{"compound": "amorphous InZnO_x (In/Zn = 1/2)", "system": "Zn atom (bonded to 3 O; to 4 O without the defect; 2.76 Å from the defect) at interstitial H (charge -1; as a hydroxyl; nearest metals Zn at 2.5 Å, Zn at 2.5 Å, In at 2.5 Å, Zn at 2.6 Å and Zn at 2.8 Å)", "method": "r2SCAN meta-GGA", "remark": "not checked against measurements; a learned potential made the glass; metals trap two of the electrons, and in HSE06 such forms are almost never as stable as charge +1; without the cell's charged background, about 0.2 eV higher per unit of positive charge; with the core hole its sign may differ", "initial-state Zn 1s binding-energy shift (relative to its element's mean in the defect-free film) [eV]": 0.63, "initial-state Zn 1s binding-energy shift (relative to the same atom without the defect) [eV]": 0.84}
{"compound": "RhAl", "space_group": "Pm-3m", "system": "free-standing 0.21 nm thick (110) film, 1 atomic layer", "method": "PBEsol on rescaled r²SCAN geometries", "largest atomic magnetic moment [μB]": 0.43, "lowest atomic magnetic moment (negative if opposed to the largest) [μB]": -0.01, "net sum of the atomic magnetic moments (per 2-atom cell) [μB]": 0.42}
{"compound": "the reaction CH3CH2C* → CH3CHC* + H* on Ir(211)", "method": "RPBE//rev-vdW-DF2", "activation barrier from the adsorbed reactant [eV]": 0.58}
{"compound": "a Si dangling bond (backed by two O and one Ge) near the interface of SiO2 on Ge(001)", "system": "1.1 Å into the amorphous SiO2 from interface 2, total charge +1, reaction: Si-H + H on an anion → bare Si + H2", "method": "HISS + transition-state theory with a kT/h prefactor", "remark": "one path at one site in one model; the bonds that change differ from those named; the reactants have a lower arrangement; the same calculation in HSE06 missed its lab check", "log10 of the zero-point-corrected forward rate per second (at 125 °C)": 4.5, "log10 of the zero-point-corrected forward rate per second (at 400 °C)": 8.2}
{"compound": "oxygen adatom on the clean MgO (100) surface", "system": "0.71 adsorbates per nm²", "method": "rev-vdW-DF2//r²SCAN+rVV10", "remark": "not checked against measurements", "adsorption energy (negative if bound) [eV]": -2.45, "adsorption energy (against half a free O2 molecule) [eV]": 0.63}
{"compound": "a-InGaZnO4 (low density, 4.75 g/cc)", "system": "O atom (bonded to 2 In, 1 Ga and 1 Zn; 2.71 Å from the defect) at an O vacancy holding one H (charge -1; as H on metal; the missing O was bonded to 2 In, 1 Ga and 1 Zn; nearest metals Ga at 1.7 Å, Zn at 2.6 Å, In at 2.6 Å, In at 3.0 Å and Zn at 3.4 Å)", "method": "r2SCAN meta-GGA", "remark": "not checked against measurements; a learned potential made the glass; it may ionize in a larger cell; metals trap two of the electrons, and in HSE06 such forms are almost never as stable as charge +1; includes a lasting rearrangement of the glass; without the cell's charged background, about 0.2 eV higher per unit of positive charge; with the core hole its sign may differ", "initial-state O 1s binding-energy shift (relative to its element's mean in the defect-free film) [eV]": 0.34, "initial-state O 1s binding-energy shift (relative to the same atom without the defect) [eV]": -0.30}
{"compound": "gas-phase reaction Al(dmap)Cl2 → Al(CH3N(CH2)CH3)Cl2 + CH3CHO", "system": "dmap: 1-dimethylamino-2-propoxide", "method": "PBE0-D3(BJ)", "remark": "not checked against measurements", "reaction enthalpy at 298 K [kJ/mol]": 274.3, "reaction entropy at 298 K and 1 bar [J/(mol K)]": 203}
{"compound": "single molybdenum adatom on an unsupported perfect monolayer of h-BN", "system": "initial adsorption site, periodic layer of 72 atoms per supercell", "method": "r²SCAN+rVV10", "highest filled level relative to the vacuum (on the atom's side) [eV]": -4.40, "lowest empty level relative to the vacuum (on the atom's side) [eV]": -1.42}
{"compound": "gas-phase protolysis Ni(acac)2 + N2H4 → Ni(NH2NH)(acac) + Hacac", "system": "Hacac: acetylacetone (enol), acac: acetylacetonate", "method": "ωB97M-V//ωB97X-D3(BJ) (ωB97X-V for some structures)", "remark": "this method missed its lab check on transition metals' reaction enthalpies; a ground state's spin is unsure", "reaction enthalpy at 298 K [kJ/mol]": 76.8, "Gibbs energy of reaction at 100 °C and 1 bar [kJ/mol]": 77.5, "Gibbs energy of reaction at 200 °C and 1 bar [kJ/mol]": 76.9, "Gibbs energy of reaction at 300 °C and 1 bar [kJ/mol]": 76.3, "Gibbs energy of reaction at 400 °C and 1 bar [kJ/mol]": 75.6}
{"compound": "Si4O5N2 on Si(001)", "system": "Si dangling bond (backed by three Si, a model of the Pb1 centre) near the interface, 1.0 Å into the Si from interface 2, total charge 0, reaction: among the atoms of Si-F + H2O, a step that breaks Si-F and Si-O and forms Si-O and Si-F", "method": "r²SCAN+rVV10 + transition-state theory with a kT/h prefactor", "remark": "one path at one site in one model; a more direct path may be much lower; not checked against measurements", "log10 of the forward rate per second (at 125 °C)": -18.2, "log10 of the forward rate per second (at 400 °C)": -5.3, "log10 of the reverse rate per second (at 125 °C)": -8.1, "log10 of the reverse rate per second (at 400 °C)": 0.7}
{"compound": "hydroxylated monoclinic ZrO2(001), with 7.5 bridging OH per nm²", "system": "etch step *Zr + *OH + HCl(g) → *Zr-Cl + H2O(g) (HCl turning OH into H2O), 1.07 nm² surface cell", "method": "rev-vdW-DF2//r²SCAN+rVV10", "remark": "not checked against measurements; a better way to the gas may need less", "desorption energy of the gaseous product [eV]": 1.01}
{"compound": "hydrogen interstitial (H_i) in a-In-Ga-Zn-O with In:Ga:Zn = 3:1:2", "system": "q = -1, O–H group with O–Zn = 2.08 Å, O–In = 2.24, 2.24 Å, H···O = 2.22 Å to the next O", "method": "r2SCAN meta-GGA", "remark": "a learned potential made the glass; this method's wavenumbers just missed their lab check", "harmonic O-H stretch wavenumber [cm-1]": 3631, "O-H bond length [Å]": 0.971, "Bader charge of H [e]": 0.56}